Simulation summary

r2SCAN gives a Si dangling bond (backed by two Si and one O) with added CH3 near the interface of HfO2/SiO2 on Si(001) (0.5 Å deep in Si, interface 4, bottom Si(001)/SiO<sub>2</sub> interface) (remark: one site in one model; shallow levels aren't counted; a lower structure may be missing; its depth differs with its charge) a stable charge state throughout the Si band gap of 0.00 e.
PBEsol ΔSCF on r2SCAN+rVV10 geometries gives a Hf atom (in C7H11HfN; bonded to N and 5 C, and to 3 O of the surface) of the adsorbed product of the step O-H* + O-Hf(C5H5)(NMe2)2* → (O)2Hf(C5H5)(NMe2)* + HNMe2 (earlier: HfCp(NMe2)3 binds at O-H and loses NMe2 as HNMe2) on hydroxylated (001) surface of monoclinic HfO<sub>2</sub> with 7.6 bridging OH groups per nm² (adsorption density 0.95 nm⁻²) (remark: not checked against measurements; the product may have lower forms; less sure for a transition metal in a compound) a Hf 4f7/2 binding energy shift with respect to Hf coordinated by 3 N and 5 C in gas-phase CpHf(NMe2)3 of 0.87 eV.
HSE06 gives a defect pair of a substitutional Sn atom and a substitutional N atom in diamond cubic Si (total magnetic moment 1 μB for q = 0 and 0 μB for q = -1) (remark: such barriers missed their lab check, and real ones can be far lower) an electron capture barrier E<sub>b</sub> (classical, CCD, initial charge state q = 0) of 0.00 eV, a Marcus electron-capture barrier, q = 0 of 0.00 eV and a Marcus activation energy for hole capture by the defect in charge state -1 of 0.59 eV.
r2SCAN gives crystalline Si<sub>3</sub>Ge (P-4m2) with 3.8×10²⁰ cm⁻³ of N impurities at 1.04% Si-site occupancy (ordered alloy, neutral-dopant supercell, site adjacent to 4 Si atoms, cell held at the pristine r2SCAN lattice, mirror-only site symmetry, spin-orbit coupling omitted) (remark: not checked against measurements; another form is close in energy, and other methods may prefer it) a zone-folding-corrected conduction-band group velocity relative to the undoped band's, at the Fermi level that one electron per dopant would give of 0.93, a spectral weight of the unfolded conduction band at the level corresponding to one electron per dopant of 90 %, a relative N weight in conduction-band states at the one-electron-per-dopant filling level of 0.4 % and a percentage contribution of the replaced atom to the undoped conduction band, at the level it would fill to if each dopant gave one electron of 0.3 %.
r2SCAN + a Boltzmann size-effect model predicts that alpha-WB in I4<sub>1</sub>/amd, No. 141 ((100) single crystal, transport along [010], fully diffuse surface scattering (p = 0)) (remark: not checked against measurements; its bulk resistivity comes from a calculation that missed its lab check) has a 295 K resistivity of a square nanowire, 5 nm × 5 nm cross-section of 31.6 μΩ·cm, a 295 K resistivity of a square nanowire, 10 nm × 10 nm cross-section of 22.3 μΩ·cm and a 295 K resistivity of a square nanowire, 20 nm × 20 nm cross-section of 17.5 μΩ·cm.
ωB97M-V/C-PCM//B3LYP-D4 predicts that the aqueous cleavage of the Si-H bond of Si(OSiH3)2(SiH3)-H (a cluster model of silicon's native oxide) by F⁻ with NH4⁺ (associative mechanism, 3 additional explicit waters, preformed etchant complex at 1 mol/L) (remark: this method missed its lab check) has a maximum Gibbs energy rise from the reactants or any minimum to a later transition state at 25 °C of 65.6 kJ/mol and a common logarithm of the transition-state theory (TST) rate per bond per second with 1 molar pre-associated etchant at 25 °C of 1.3.
HSE06 ΔSCF on r2SCAN+rVV10 geometries predicts that an F atom (bonded to Ga of the surface; F-surface Ga 1.75 Å) of reacted SF6 (split into F3S (on N), F (on N) and 2 × F (on Ga)) on clean GaN(10-10) surface (adsorption density 1.01 nm⁻²) (remark: its lab check passed, but had no case like this; other products may be lower) has a F 1s binding energy (referenced to the vacuum level of the adsorbate-free surface, calibrated to one measured line) of 688.36 eV.
PBE0-D3(BJ)/SMD//B3LYP-D4 gives Si–Ge oxidation by H<sub>2</sub>SO<sub>5</sub>(aq) in SiGe modeled as the Si(GeH<sub>3</sub>)(OH)<sub>2</sub>-GeH<sub>3</sub> cluster (multi-step oxidation pathway, 3 extra explicit waters, 1 mol L⁻¹ pre-associated etchant) (remark: this method missed its lab check) a Gibbs energy change ΔG for forming the prereaction complex from the separated reactants at 25 °C of 3.3 kJ/mol, a Gibbs energy of activation for TS1 measured from the separated reactants (Si-O formation and H transfer, 25 °C) of 56.5 kJ/mol, a ΔG(INT) vs. separated reactants (adduct, 25 °C) of 45.8 kJ/mol, a free energy of the second TS referenced to infinitely separated reactants (Ge–O forms, Si–Ge breaks, O–O breaks, 2 H transfers) at 25 °C of 68.2 kJ/mol and a product-complex free energy at 25 °C, referenced to the free reactants of -459.7 kJ/mol.
HISS gives a N interstitial in wurtzite AlN (total magnetic moment 0 μB for q = +3 and 1 μB for q = +2) (remark: such values missed their lab check) a vertical emission energy for radiative electron capture at charge state +3 of 4.29 eV and a vertical optical ionization energy, hole to the valence band, initial charge state +3 of 2.32 eV.
ωB97M-V//r2SCAN+rVV10 gives the ligand transfer F* + Al(CH3)3 → CH3* + AlF(CH3)2, which hands CH3 to the added Al atom (originally bonded to 5 F; already with 2 CH3 in place of as many F) on α-AlF<sub>3</sub>(01-12) with a single AlF<sub>3</sub> ad-unit (cell area 1.92 nm²) (remark: not checked against measurements; other bonds change too; the product has a lower form) a reaction energy from the separated reactants to the separated products of 1.35 eV and a desorption energy of the volatile product of 2.46 eV.
r2SCAN+rVV10 gives non-centrosymmetric orthorhombic Pca21 Hf<sub>0.5</sub>Zr<sub>0.5</sub>O<sub>2</sub> with S on 6.25% of the anion positions (unstressed, a single quasi-random Hf<sub>16</sub>Zr<sub>16</sub>O<sub>60</sub>S<sub>4</sub> supercell, uniform P reversal in which polar and spacer layers trade places) (remark: this method missed its lab check; real films switch at far lower fields) a forward intrinsic coercive field (maximum-slope estimate from the switching path) of 20.6 MV/cm and an E<sub>c</sub> (intrinsic, max. path slope, backward) of 8.1 MV/cm.
HSE06-D3(BJ)//r2SCAN+rVV10 gives the reaction O-H* + ZrCp(NMe2)3 → O-Zr(C5H5)(NMe2)2* + HNMe2 (first ligand exchange) on hydroxylated bixbyite In<sub>2</sub>O<sub>3</sub>(111) with 3.4 bridging OH/nm² (surface supercell of 1.78 nm²) (remark: r2SCAN+rVV10 missed its lab check on barriers; a barrierless path may exist; the path ends above the lowest product, and the step's own rise may be far lower) an energetic span δE, max(E<sub>j</sub> − E<sub>i</sub>) with state j after state i, desorption included of 0.87 eV.
r2SCAN+rVV10 gives the reaction Al-O + H2 → Al-H + H-O of one molecule with one Al-O bond in a-Zr<sub>2</sub>Al<sub>2</sub>O<sub>7</sub> (one reaction site chosen for a low transition state: 1.81 Å bond, attacked Al 5-fold coordinated by O, leaving O linked to 1 Al and 2 Zr, making angles of 101° and 125° with the bond) (remark: barely checked against measurements; a learned potential made the glass; other bonds change too; probably about 0.2 eV too low, to judge by coupled cluster on molecules; the search is unsure in glasses with a metal; the attacked bond doesn't fully break) a saddle-point energy (isolated molecule + pristine glass taken as zero) of 1.37 eV and an E<sub>a</sub> (from the molecule's lowest state next to the bond) of 0.80 eV.
ωB97M-V/SMD//B3LYP-D4 gives the transition state in the aqueous cleavage of the Hf-O bond of Hf(OH)3-OAl(OH)2(H2O) (a cluster model of doped or mixed HfO2) by water (3 further explicit waters, in pure water, hydrolysis; at this point: Hf-O breaks) a Wiberg bond order between the central Hf and the leaving O of 0.11.
r2SCAN molecular dynamics gives the recoil ejection of Ta from the surface of bare cubic TaN(100) (Ta sitting 0.35 Å below the top atom, 5-fold coordinated to substrate N, one run after a 9.477 eV kick straight out along the normal, lateral cell area 0.77 nm², 0 K) a restoring force on the tantalum atom at t = 16.41 fs of 2.85 eV/Å, a restoring force on the tantalum atom at t = 36.06 fs of 2.86 eV/Å, a restoring force on the tantalum atom at t = 55.71 fs of 4.62 eV/Å, a restoring force on the tantalum atom at t = 78.17 fs of 3.57 eV/Å, a restoring force on the tantalum atom at t = 109.04 fs of 1.76 eV/Å and a restoring force on the tantalum atom at t = 151.15 fs of 0.98 eV/Å.
HSE06 predicts that Al on La's site next to Ge on La's site in hexagonal La2O3 in P-3m1 (in its lowest form at each charge) (remark: not checked against measurements) has a ΔV<sub>rel</sub> (q = -1, E<sub>F</sub> = E<sub>V</sub>) of -6.9 Å³, a trace of the relaxation volume tensor for q = -1, E<sub>F</sub> at the CBM of -7.7 Å³, a formation energy shift per percent of tensile biaxial (001) strain, q = -1, at E<sub>F</sub> = E<sub>V</sub> of 313 meV/%, a strain derivative of the defect formation energy for uniaxial stress along [100] (tensile strain positive), charge state -1, E<sub>F</sub> at the VBM, minimum over defect orientations of 27 meV/% and a formation energy change per unit tensile strain under [100] uniaxial stress, highest value over orientations, q = -1, E<sub>F</sub> at the valence band maximum of 66 meV/%.
DD-r2SCAN predicts that a defect pair of a substitutional Be impurity at the Al site and a substitutional Be impurity at the Al site in zinc-blende AlAs in F-43m, No. 216 (global-minimum configuration found for each charge state) (remark: the pair may not be bound; not checked against measurements) has a lowest eigenvalue of the elastic dipole tensor in charge state -2, with the Fermi level at the VBM (positive for lattice expansion) of -9.7 eV, a middle eigenvalue of the elastic dipole tensor, charge state -2, E<sub>F</sub> at the valence band maximum (positive for lattice expansion) of -9.6 eV and a highest principal component of the elastic dipole tensor, P<sub>max</sub> (charge state -2, Fermi level at the valence band maximum, positive for expansion of the host) of -9.5 eV.
HSE06 (relaxed in HSE06) predicts that self-trapped holes (a peroxide at charge +2) in amorphous In-Ga-Zn oxide (In:Ga:Zn = 4:2:3) (Fermi level at the conduction band minimum, against the perfect film) (remark: a learned potential made the glass; not checked against measurements, and a related check on crystals missed) has a SD over sites of ΔH<sub>f</sub> at E<sub>F</sub> = E<sub>V</sub>, q = +2 of 0.33 eV.
HISS gives the Cl_O defect in a-In-Ga-O (In/Ga = 2/1) (remark: a learned potential made the glass; not checked against measurements; a lower hop is often missed; one hop doesn't show how mobile it is) a σ(E<sub>a</sub>) over sites, lowest single hop of Cl, q = +1 of 0.60 eV.
HSE06 at r2SCAN's lattice gives a vacancy of P next to interstitial H in zinc-blende InP in F-43m (charge +2, C3v symmetry, local vibrational mode: the highest of 2, mainly a stretch of In-H) a harmonic mode frequency ω (64-site supercell, Brillouin zone sampled at one point) of 1374 cm^-1.
HSE06 gives polar orthorhombic (Pca21) HfO2 with La on 3.12% of the cation sites, Y on 3.12% of the cation sites and compensating vacancies on 1.56% of the O sites (stress-free, one quasi-random Hf30LaYO63 cell, single domain, axis 1 the long one and 3 along the polarization as counted from fluorite) (remark: not checked against measurements) a piezoelectric coefficient d<sub>33</sub> of -1.9 pm/V, a piezoelectric coefficient d<sub>31</sub> of -3.5 pm/V, a piezoelectric coefficient d<sub>32</sub> of -2.1 pm/V, a piezoelectric coefficient d<sub>15</sub> of -3.7 pm/V, a piezoelectric coefficient d<sub>24</sub> of 5.2 pm/V and a d33,f piezo coefficient of a clamped thin film (c-axis direction) of -3.50 pm/V.
r2SCAN+rVV10 gives hydroxylated bixbyite Y<sub>2</sub>O<sub>3</sub>(111) (3.1 bridging OH/nm²) after adsorption of 4.1 HCl/nm² (cell area 1.94 nm²) (remark: a rebuilt layer, which a real surface needn't reach; from a provisional projection) an avg. ICOHP (O–Y back bonds, intact), before modification, surface O binding 1 added H of -4.34 eV and an avg. ICOHP (O–Y back bonds, intact), after modification, surface O bound to 1 added H of -2.74 eV.
ωB97M-V//ωB97X-D3(BJ) predicts that the exchange reaction ScBr<sub>3</sub>(g) + SiF<sub>4</sub>(g) → ScBr<sub>2</sub>F(g) + SiBrF<sub>3</sub>(g) (remark: not checked against measurements; the saddle lies below the separated products; part of the path wasn't followed, so the barrier may be higher) has a singlet TS enthalpy at 298 K with respect to the isolated reactants of 6.1 kJ/mol.
r2SCAN ΔSCF on r2SCAN+rVV10 geometries gives a surface N atom (bonded to 2 Si, and to W of the adsorbate; 0.2 Å below the adsorbate-free surface's top heavy atom) beside the adsorbed product of the step WF5* → WF4* + F* (earlier: WF6 dissociates at its bond to F) on bare (0001) β-Si<sub>3</sub>N<sub>4</sub> (adsorption density 0.67 nm⁻²) (remark: its lab check passed, but had no case like this; the surface is metastable, as it has a lower form; the product may have lower forms; less sure, as electrons probably drifted into a level that the hole pulls down) a N 1s binding energy (referenced to the vacuum level of the adsorbate-free surface, calibrated to one measured line) of 403.67 eV, a N 1s core-level shift with respect to the substrate line of 1.04 eV and a final-state term of ΔE<sub>B</sub>(N 1s) relative to the substrate peak of -0.65 eV.